Task: estimate the r²SCAN result for P on Si's site near Si on V's site in vanadium disilicide (VSi2) (space group P6222, #180).
Answer: distance from the P defect atom to the nearest Si site of the perfect lattice 0.11 Å

Task: estimate the B3LYP-D4/C-PCM result for the first intermediate in the aqueous cleavage of the Si-N bond of Si(NHSiH3)2(NH2)-NH2 (a cluster model of silicon nitride) by F⁻ with NH4⁺ (3 further explicit waters, etchant at 1 mol/L, its parts already together, associative path; at this point: adduct).
Answer: distance between the central Si and the leaving N 1.759 Å, silicon–fluorine distance in the new bond 1.745 Å and new bond–leaving group bond angle 90 deg

Task: estimate the RPBE//r2SCAN+rVV10 result for the reaction N-AlMeCl* + N → N-AlCl(CH2)* + NH (hydrogen abstraction by a radical; following N-H* + AlMe2Cl → N-AlMeCl* + CH4; the grafted Al is bonded to one N and one NH2 of the surface) on AlN(10-10) terminated by Al–NH2 and N–H groups (one per surface Al and N, respectively) (A_cell = 0.93 nm²) (remark: not checked against measurements).
Answer: reaction energy with reactants and products at infinite separation 0.53 eV

Q: What does r2SCAN+rVV10 give for hexafluoroacetylacetone (enol) adsorbed on bare Ti(0001) (coverage 0.84 per nm², intact) (remark: the slab's magnetism is unchecked; the slab's magnetism is probably much exaggerated; at best metastable, as a reacted form is lower in r2SCAN+rVV10)?
A: The surface distortion energy is 0.44 eV, the energy cost of distorting the adsorbate from its free geometry to its adsorbed geometry is 5.60 eV, the adsorbate-surface interaction energy E_int at the adsorbed geometry is -11.57 eV and the E_ads,nl (nonlocal dispersion part of the adsorption energy) is -0.73 eV.

Q: What does PBEsol on HSE06 geometries give for the Sn_Si–Te_Si pair in c-elemental silicon (charge +1, spin 1/2, about C3v symmetry, nucleus: Te with 3 Si at 2.62 to 2.63 Å and 1 Sn at 2.83 Å, part of the defect, 2.62 Å from the atom with the most spin) (remark: probably depends on the cell's size)?
A: The integrated spin magnetization in the atom's Voronoi volume is 0.024 electrons.

Task: estimate the harmonic transition-state theory on optB88-vdW//rev-vdW-DF2 result for the dissociation of adsorbed CH2CHCCH into adsorbed CHCHCCH and H on Mo/Si-terminated tetragonal MoSi2(110) (remark: the same calculation in rev-vdW-DF2 missed its lab check on barriers).
Answer: log10 of the forward rate constant in s⁻¹ at 200 °C 8.0, log10 of the forward rate constant in s⁻¹ at 300 °C 9.0, log10 of the forward rate constant in s⁻¹ at 400 °C 9.7, log10 of the reverse reaction rate per site in s⁻¹ at unit coverages and 300 °C 8.5 and reactive sticking coefficient at 300 °C (log10) 0.0

Q: What does r2SCAN molecular dynamics give for the recoil ejection of GeH from the surface of Si0.5Ge0.5(100), with OH on each dimer's Si and H on its Ge, on alternate sides of the row (kick along the outward normal to the group GeH as a whole, which has 3 Ge-Si bonds to the surface and whose Ge lies 2.14 Å below the highest atom, 1.22 nm² cell at 0 K, one trajectory after a recoil of 8.597 eV, the departing fragment being the kicked atoms with any ligands that hung on them, less any that have broken away)?
A: The Δz of the departing fragment at 149.59 fs is 3.51 Å and the Δz of the departing fragment at 193.55 fs is 4.00 Å.

Task: estimate the HSE06 at r2SCAN's lattice result for the Al_La–Va_O pair in hexagonal lanthanum(III) oxide (space group P-3m1, #164) (-1 charge state, O site with coordination number 4, point group C1, pseudo-Cs).
Answer: mean separation of the defect's aluminum atom from 3 neighbouring oxygen atoms 1.849 Å

Task: estimate the r2SCAN+rVV10 result for the reaction Ga-O + CH3OH → Ga-OCH3 + H-O of one molecule with one Ga-O bond in vitreous InGaZnO4 (attack on the Ga of one GaO4 unit, at a 1.84 Å bond selected for a low-lying product, leaving O shared by 2 Ga and 1 Zn at 111° and 123° to that bond) (remark: not checked against measurements; a learned potential made the glass; other bonds change too; the search is unsure in glasses with a metal).
Answer: pre-reactive complex energy relative to the separated reactants (free molecule and empty glass) 0.36 eV

Q: What does PBEsol ΔSCF on r2SCAN+rVV10 geometries give for a C atom (in C2H6In; bonded to 3 H and In; one of 2 alike) of the adsorbed product of the step O-H* + InMe3 → O-InMe2* + CH4 on fully oxygen-covered TiN(111), with the O adatoms extending the N sublattice and a third of them carrying H (coverage 1.08 × 10¹⁴ cm⁻²) (remark: its lab check passed, but had no case like this; an idealized termination; the product may have lower forms; the hole is probably overscreened in this small cell)?
A: The C 1s core-level binding energy relative to E_F (calibrated against one experimental peak) is 284.42 eV.

Task: estimate the DD-PBE0 on HSE06 geometries result for a S_O center in hafnium zirconate (HfZrO4) (space group Pc, #7) (polar orthorhombic phase, Hf and Zr in alternate (001) planes, charge +1, spin 1/2, on the O site with 2 Hf and 1 Zr at a mean 2.11 Å, about C1 symmetry, nucleus: S with 2 Hf at 2.37 to 2.47 Å, 1 Zr at 2.50 Å and 2 O at 2.60 to 2.65 Å, part of the defect and with the most spin) (remark: this charge is never the stable one).
Answer: e²Qq/h of ³³S -36.5 MHz and integrated spin magnetization in the atom's Voronoi volume 0.641 electrons

Q: What does r2SCAN+rVV10 give for one N2 molecule in vitreous MgAl2O4 (remark: not checked against measurements; a learned potential made the glass; in some cells a lower path may be missing, or the gas is partly an ion, which semilocal DFT favours, or what the saddle joins is unconfirmed, or the top is approximate, as no saddle converged)?
A: The overall diffusion barrier along the optimal minimum-energy path (MEP) through the glass, referenced to the lowest-energy site (5-cell median) is 2.93 eV and the activation energy for diffusion with ZPE correction (peak of the most favourable route through the glass, measured from the lowest-energy site, median across 5 cells) is 2.90 eV.

Task: estimate the r2SCAN+rVV10 result for the band of the rock of CH2 bonded to C and S (mixed with the rock of CH3 bonded to C; one mode per cell) at the reacting site after the step EtSH → SEt* + H* (EtSH dissociates at a bond to H) on clean W(110) surface (1.1 nm² per periodic cell) (remark: the product may have lower forms).
Answer: assigned motion's contribution to the vibrational band 68 %

Task: estimate the r2SCAN-D4//ωB97X-D3(BJ) result for the reaction of Co(tmeda)Cl2 with NH2 in the gas phase to form Co(CH3N(CH3)CH2CHN(CH3)CH3)Cl2 + NH3 (tmeda: tetramethylethylenediamine) (remark: the same calculation in ωB97M-V missed its lab check on activation energies; spin-contaminated).
Answer: TS enthalpy relative to isolated reactants (triplet surface, T = 298 K) -40.6 kJ/mol

Task: estimate the optB88-vdW//rev-vdW-DF2 result for the reaction Si2H6* → 2 SiH3* on Ru/Si-terminated CsCl-type RuSi(110) precovered with 14.4 Si per nm² (slab cell with a surface area of 0.97 nm²) (remark: the same calculation in rev-vdW-DF2 missed its lab check on clean surfaces' barriers; the surface itself rearranges; it binds differently on the clean surface).
Answer: transition-state energy relative to that on the clean surface, both referenced to the gas phase 2.49 eV

Q: What does G0W0@ωB97X-D3(BJ)//ωB97X-D3(BJ) give for gaseous Co(OMe) (name: methoxocobalt) (remark: not checked against measurements; a ground state's spin is unsure; spin-contaminated)?
A: The binding energy of occupied level 1, counted from the highest, with levels of like energy grouped is 7.4 eV, the binding energy of occupied level 2, counted from the highest, with levels of like energy grouped is 8.9 eV, the binding energy of occupied level 3, counted from the highest, with levels of like energy grouped is 8.9 eV, the binding energy of occupied level 4, counted from the highest, with levels of like energy grouped is 9.1 eV, the binding energy of occupied level 5, counted from the highest, with levels of like energy grouped is 9.8 eV and the binding energy of occupied level 6, counted from the highest, with levels of like energy grouped is 10.1 eV.

Task: estimate the PBEsol on r2SCAN+rVV10 geometries result for a free-standing (010) film of 6 cation layers cut from polar orthorhombic (Pca21) Hf0.5Zr0.5O2 (polar axis c, Hf and Zr in alternate planes, 2×1 cell, bare, doped with 1 Ge for Hf per 53 Å² cell, dopants in the second cation layer) (remark: the same calculation in r2SCAN+rVV10 missed its lab check).
Answer: segregation energy of Ge from the film's middle, negative if favorable -0.443 eV per Ge

Q: What does DD-r2SCAN give for the Mg_Si–O_C pair in 4H-carborundum (global-minimum configuration found for each charge state) (remark: not checked against measurements)?
A: The Ω_rel for q = -1 with E_F at the valence-band maximum is 7.2 Å^3, the relaxation volume in charge state -1 with the Fermi level at the conduction band minimum is 6.8 Å^3, the linear strain dependence of the formation energy under in-plane biaxial tension on (001), defect charge -1, Fermi level pinned at the valence band edge is -109 meV/%, the dE_f/dε for uniaxial stress ∥ [100] (ε > 0 in tension, q = -1, E_F = E_VBM, min. over orientations) is -53 meV/% and the formation energy change per unit tensile strain under [100] uniaxial stress, highest value over orientations, q = -1, E_F at the valence band maximum is -24 meV/%.

Q: What does r²SCAN give for a Re_Zn center in zincite (zinc(II) oxide) (spin state with total moment 2 μB for defect charge +3 and 3 μB for defect charge +2) (remark: such energies were too low in their lab check)?
A: The Franck-Condon photoionization energy for electron release from charge +2 is 1.22 eV.

Q: What does r2SCAN on r2SCAN+rVV10 geometries give for a Cl atom (bonded to Ge) of intact adsorbed GeCl4 on clean Ir(111) surface (coverage 0.98 × 10¹⁴ cm⁻²) (remark: partly dissociated, with a bond stretched by over 18%; at best metastable, as a reacted form is lower; a charge-transfer final state, so the main line may lie higher)?
A: The net Bader charge of the core-ionized chlorine atom, core-hole charge included is 0.05 e and the screening electrons gained by the adsorbate with the core hole (Bader count, which overstates charge transfer) is 0.76.

Q: What does binary-encounter-Bethe (BEB) theory on G0W0 levels//ωB97X-D3(BJ) give for gaseous SiMe2F2 (name: difluorodimethylsilane) (remark: not checked against measurements)?
A: The ionization rate constant K_iz for Maxwellian electrons at T_e = 2 eV is 7.2e-17 m³/s, the ionization rate constant K_iz for Maxwellian electrons at T_e = 3 eV is 9.2e-16 m³/s, the ionization rate constant K_iz for Maxwellian electrons at T_e = 5 eV is 8.5e-15 m³/s and the ionization rate constant K_iz for Maxwellian electrons at T_e = 10 eV is 5.7e-14 m³/s.

Task: estimate the r²SCAN result for an O atom (bonded to 4 In at 2.07 to 2.31 Å) in amorphous oxide of In and Ga in the atomic ratio 2:1 (no defects, quench #5) (remark: such values missed their lab check; a learned potential made the glass).
Answer: NQCC C_Q for ¹⁷O 2.54 MHz and quadrupole asymmetry parameter η 0.58

Q: What does PBE0-D3(BJ)/SMD//B3LYP-D4 give for Si-N bond breaking in silicon nitride (modeled by the cluster Si(NH2)(OH)2-N(SiH3)2) by an aqueous etchant of HF plus HCl (extra explicit H2O: 3, etchant: 1 mol/L, preassociated, mechanism: associative) (remark: this method missed its lab check)?
A: The complexation free energy at 25 °C (reactant complex minus separated reactants) is -31.4 kJ/mol, the Gibbs free energy of the first transition state (Si-F bond formation) relative to the separated reactants at 25 °C is -5.0 kJ/mol, the G(first intermediate, adduct) − G(separated reactants) at 25 °C is -36.5 kJ/mol, the free energy of the hydrogen-transfer transition state TS2 with respect to the isolated reactants at 25 °C is -16.5 kJ/mol, the second-intermediate free energy referenced to the free reactants (adduct, 25 °C) is -45.1 kJ/mol and the Gibbs free energy change from the isolated reactants to transition state 3 (silicon–nitrogen bond scission) at 25 °C is -34.7 kJ/mol.

Q: What does PBEsol at r2SCAN's lattice give for the F_O–H_i pair in ferroelectric orthorhombic hafnium dioxide (charge -2, at a 3-fold site of O, C1 symmetry, local vibrational mode: the 2nd highest of 3)?
A: The vibrational wavenumber in the harmonic approximation using a cell with 96 sites and a single k point is 1278 cm-1.

Task: estimate the PBEsol on r2SCAN geometries result for Zn_Ru substitutional defect in amorphous Ru50Ta50 (unweighted average over sites) (remark: the same calculation in r2SCAN missed its lab check; a learned potential made the glass; only 2 sites gave a value; sites were chosen for an easy hop of the host's atom).
Answer: difference in vacancy-mediated diffusion activation energy from Ru self-diffusion, taken as barrier difference less vacancy binding energy -0.05 eV

Task: estimate the r2SCAN+rVV10 result for the band of the Ru-C stretch of CH bonded to two C and Ru (mixed with the skeletal bend at C bonded to three C and Ru; skeletal bend at Ru bonded to five C and two O; one mode per cell) at the reacting site after the step O-H* + Ru(EtCp)(dmpd) → O-Ru(dmpd)* + EtCpH (dmpd = 2,4-dimethylpentadienyl) on α-cristobalite SiO2(101) with 4.9 single silanols per nm² (1.6 nm² cell) (remark: the product may have lower forms).
Answer: mean bond length ⟨r⟩ of the stretching bonds 2.137 Å, bond-parallel Cartesian force constant k_∥ between the two bonded atoms 8.6 eV/Å² and assigned motion's contribution to the vibrational band 31 %

Q: What does HSE06 give for the Cd_Ga–Mn_Ga pair in alpha-gallium(III) nitride (charge -1, spin 2, about Cs symmetry, nucleus: Ga with 4 N at 1.92 to 1.96 Å, 3.2 Å from the atom with the most spin, mean of 2 alike) (remark: the isotropic part lacks core polarization)?
A: The Fermi contact term for ⁶⁹Ga is 12.8 MHz and the ⁶⁹Ga anisotropic hyperfine parameter b (A∥ = a + 2b) is 0.90 MHz.

Q: What does rev-vdW-DF2 give for the reaction ZrCpCl3* → Zr(cyclo[CCHCHCHCH])Cl3* + H* on Al-terminated D023-ZrAl3(110) (remark: further bonds break past the saddle)?
A: The r(C···H) of the scissile bond in the transition structure is 1.49 Å, the TS imaginary mode frequency with a frozen slab (absolute value) is 1257 cm-1, the q_ads(TS), net Bader charge is -2.11 e and the zero-point vibrational energy correction to the forward reaction barrier is -0.19 eV.

Q: What does DD-r2SCAN give for the Zn_Al–H_i pair in sapphire (aluminium oxide) (spin state with total moment 1 μB for defect charge -1 and 0 μB for defect charge -2) (remark: one charge is never the lowest (negative U); the pair isn't bound at some charges; such values missed their lab check)?
A: The free-to-bound emission linewidth at 0 K (electron capture in charge state -1) is 0.81 eV and the PL FWHM (0 K, hole capture, initial charge -2) is 0.81 eV.

Q: What does RPBE give for diffusion of the interstitial C in bulk C54 TiSi2 (remark: the same calculation in r2SCAN missed its lab check)?
A: The activation energy for migration is 0.84 eV.

Q: What does HSE06 ΔSCF on r2SCAN+rVV10 geometries give for a Si atom (in SiH2; bonded to 2 H, and to O and Ge of the surface) of reacted Si2H6 (split into H3OSi (with OH from the slab, on Ge) and H4Si (with no bond to the surface)) on Ge(100)-(2×1) with one OH and one H coadsorbed on each dimer in a non-alternating arrangement along the row (coverage 0.78 × 10¹⁴ cm⁻²) (remark: not checked against measurements; other products may be lower)?
A: The Si 2p3/2 binding energy minus that of Si bonded to 3 H and Si in gaseous Si2H6 is -0.93 eV.

Task: estimate the r2SCAN-D4//ωB97X-D3(BJ) result for the product complex of the gas-phase abstraction Ru(C2H5)Cp(CO)2 + O → Ru(CH3CH)Cp(CO)2 + OH (triplet spin state) (remark: not checked against measurements).
Answer: ΔH_298 with respect to the isolated reactants -88.2 kJ/mol